| formula | symmetry | system | theory | remark | result |
|---|---|---|---|---|---|
| ordered ScPtGa1.5Al0.5 | Cm | - | SevenNet-0 (machine-learned potential) | - | lowest zone-center optical phonon frequency (negative if imaginary) 42.46 1/cm |
| Al2 Ba1 La1 O6 | Fm-3m | Sc on the La site, 1-in-4 replacement | TM | doubtful: it includes the strain energy of another functional's geometry | ΔE_sub 2.31 eV |
| Pt2Ag3 | P2/m | neutral Pt vacancy (next to 10 Ag and 2 Pt), 40-atom cell | r²SCAN+SOC | - | DOS within ~0.4 eV of EF 0.465 states/eV per atom |
| La3 P2 | R-3m | (11-20)-oriented surface, film thickness 4.1 Å | r²SCAN+SOC | - | DOS within ~0.2 eV of EF 1.157 states/eV per atom |
| Mo3 S5 Te1 | - | neutral missing S atom (site 4 of 5) in a sheet, cell size N_atoms = 27 | PBEsol | - | thickness between the outermost atoms 3.591 Å; average outward displacement of the defect's nearest neighbors -0.019 Å; largest displacement magnitude among host-lattice atoms 0.073 Å |
| Mn1 Se8 Ti4 | R-3m | Pb on the Ti site (site 2 of 2), 1-in-16 replacement | HISS | doubtful | net spin magnetisation per cell 26.2 Bohr magnetons |
| CaPdRuGe2 | I-4m2 | Pt substituting for Pd, 1 in 5 | r2SCAN | - | ΔE_sub -0.37 eV |
| C2 N4 Si1 | Pn-3m | Ge on the C site, 1-in-16 replacement | GW (G0W0 from r²SCAN) | - | calculated largest eigenvalue gap in the neighborhood of the Fermi level 5.465 eV; calculated HOMO-LUMO gap 5.465 eV |
| Ge2 La1 Li1 | Pnma | neutral missing Ge atom (4-fold site), vs. pure elements, 32 atoms/cell | MACE-MPA-0 (machine-learned potential) | - | E_form 1.63 eV |
| Bi2Te3 (dibismuth tritelluride) | R3m | free-standing 2D crystal, 2 ML | HISS | - | electron effective mass 0.10 m0 |
| Al4 Ga4 N7 O1 | Cm | near pair | HSE06 | - | calculated largest eigenvalue gap in the neighborhood of the Fermi level 2.852 eV; calculated HOMO-LUMO gap 0.000 eV |
| Ca1 I1 Mg1 Sb1 | R-3m | free-standing 2D crystal, 2 ML | r²SCAN+D3(BJ) | - | cleavage energy Ecl 0.18 J m-2 |
| As2 Au1 Cs5 | R-3m | (11-20)-oriented surface, film thickness 15.3 Å | AM05 | - | VBM depth below vacuum 1.07 eV |
| filled skutterudite BaRu4Sb12 | - | Co on the Ru site, 1-in-8 replacement | r2SCAN | - | cell length a 9.353 Å; ⟨dNN⟩ (dopant site, 6-fold coordination) 2.592 Å; ΔV/V (per-atom volumes) -0.828 % |
| 1T-silicon ditelluride | P-3m1 | Pd on the Si site, 1-in-9 replacement | r2SCAN | doubtful: it includes the strain energy of another functional's geometry | ΔE_sub -1.54 eV |
| Ag3 As2 Ca3 Sb1 | P31m | neutral antisite Ag on the Ca sublattice, vs. pure elements, 27 atoms/cell | PET-OMAD-S (machine-learned potential) | - | E_form 2.91 eV |
| Pb3Se2Te | P2/m | (110) surface, 11.4 Å film | LDA | - | VBM depth below vacuum 4.70 eV |
| Ca9Sn3O2 | P-3m1 | neutral Sn vacancy (site 2 of 2), 28-atom cell, from the pure elements | LDA | doubtful: it includes the strain energy of another functional's geometry | E_form 4.06 eV |
| Ag1 Al4 | I4/mmm | (101)-oriented surface, film thickness 5.7 Å | r2SCAN | - | avg. NN distance rNN 2.685 Å; separation of the film's two opposite outermost atomic planes 4.322 Å; closest atom–atom distance 2.656 Å |
| In1 Ni8 Sn2 | Immm | (001)-oriented surface, film thickness 10.9 Å | HSE06 | - | DOS within ~0.2 eV of EF 0.555 states/eV per atom |
| Ni2AuZn | I-4m2 | (100) surface, 3.7 Å film | PBEsol | - | DOS within ~0.2 eV of EF 1.015 states/eV per atom |
| SrAgBi | P4/nmm | (001) surface, 7.5 Å film | HSE06 | - | electron affinity 2.27 eV |
| Co2 Fe8 Si1 | C2/m | - | r2SCAN | - | E_form -0.13 eV atom⁻¹ |
| VNICl3 | P-1 | sheet, 2 layers | HSE06+D3 | - | electron affinity 4.84 eV |